Calculated properties

Within HSEsol, the (11-20) surface of CsGeSbBr6 (P312) (3.6 Å film) is found to have a calculated smallest direct gap of 2.951 eV.
Within r²SCAN, the (11-20) surface of Ge3SeTe2 (P3m1) (8.2 Å film) is found to have a calculated smallest direct gap of 1.121 eV.
The (11-20) surface of LiBaAlF6 (P312) (7.7 Å film) was studied in SCAN+rVV10, where its calculated smallest direct gap equals 6.648 eV.
the ScSbTe$_{3}$(010) surface (Pnma) (film 4.2 angstroms in thickness) was studied in HSE06, where its calculated smallest direct gap equals 1.646 eV.
Within r2SCAN+D3(BJ), the (110) surface of SnGeO4 (I41md) (9.2 Å film) is found to have a calculated smallest direct gap of 2.449 eV.
Ba4GeBr4 (C2/m) was studied in GLLB-SC, where its calculated smallest direct gap equals 1.562 eV.
In experiments on bulk Al2Te3 (hexagonal, P63mc), the band gap is 2.2 eV. the dialuminum tritelluride(010) surface (Cc) (film 19.0 angstroms in thickness) was studied in PBEsol, where its calculated smallest direct gap equals 1.278 eV.
Within HSE12, the ZnHfN$_{2}$(11$\bar{2}$0) surface (P3m1) (film 6.5 angstroms in thickness) is found to have a calculated smallest direct gap of 3.399 eV.